First-principles data

## Co on the Ru site at the coincidence interface between RuAl(110) and O-terminated α-quartz SiO$_2$(0001), one solute atom per 1.26 nm², matched at 10:6 surface cells, rotated by 0°, SiO2 strained by 1.1% and -1%
RPBE results
remark: not checked against measurements; an idealized interface, with no sites tried inside the SiO2; the partner has distorted; the host has moments that may be an artifact; the interface was relaxed in a higher electronic state
segregation energy from a substitutional site in bulk RuAl (negative if bound) (most stable site): -0.65 eV